* TiN(111) bearing a full monolayer of O on the next N sites, one third of them capped with H, vs. amorphous SiO2 at 4.1 OH/nm², initial uptake of WCl5 with no inhibitor, precursor pressure of 10 Pa: transition-state theory on r²SCAN+rVV10 (no better than guessing on published processes) (remark: this method missed its lab check on sticking probabilities; first steps on ideal surfaces, not a film's selectivity; one patch of a glass that a learned potential made; the slab has a lower form; this approach missed its lab check on selectivity; uptake on oxidised TiN may be too low) log₁₀ of the uptake selectivity ratio, oxidized TiN over SiO2, at 250 °C -0.3, log₁₀ of the uptake selectivity ratio, oxidized TiN over SiO2, at 400 °C -0.6, log₁₀ of the uptake selectivity ratio, oxidized TiN over SiO2, at 550 °C -0.6